Simulation summary

## Sc2RuZn4 (P4/nmm, #129), (100) face, t_film = 16.7 Å
PBEsol results
γ_surf: 1.66 J/m2